Crystal & System & Theory & Interatomic distance r(Hf-O) for the bond to the departing group [angstrom] & Modulus of the imaginary frequency ω_i [cm^-1] \\
\hline
fourth transition state in the aqueous cleavage of the Hf-O bond of HfF3-OSi(OH)3 (a cluster model of a silicate of Hf) by HF2⁻ & 3 further explicit waters, etchant at 1 mol/L, a path on which the metal first binds the new group; at this point: Hf-O breaks & B3LYP-D4/C-PCM & 2.803 & 92 \\